[HSE06] wurtzstannite Cu2ZnSnS4, Ga substitutional on Zn, on 1 of 4 sublattice sites (remark: doubtful: it includes the strain energy of another functional's geometry): substitution energy = 1.31 eV
[rVV10] ordered Hf0.75Ti0.25Se2 [P-3m1], P substitutional on Se (site 3 of 4), on 1 of 24 sublattice sites: substitution energy = 1.40 eV
[BEEF-vdW] hexagonal Ta2N [P-31m], Ba substitutional on Ta, on 1 of 18 sublattice sites: substitution energy = 5.65 eV
[r²SCAN] CoAuSn6 [R-3], Al substitutional on Co, on 1 of 4 sublattice sites (remark: doubtful): substitution energy = 0.35 eV
[HSE06] BaIn2O4 [P21/m], Si substituting for In (site 1 of 2), 1 in 8 (remark: doubtful: it includes the strain energy of another functional's geometry): substitution energy = -0.26 eV
[r²SCAN] TaVFe4 [F-43m], Ni substitutional on Fe, on 1 of 16 sublattice sites (remark: doubtful): substitution energy = -0.10 eV
[HSE06] AgHg2GaTe4 [I-42m], Tl substitutional on Hg, on 1 of 8 sublattice sites (remark: doubtful: it includes the strain energy of another functional's geometry): substitution energy = 0.74 eV
[LDA] YInO3 [P63cm], Pt substituting for In, 1 in 6 (remark: doubtful: it includes the strain energy of another functional's geometry): substitution energy = 4.43 eV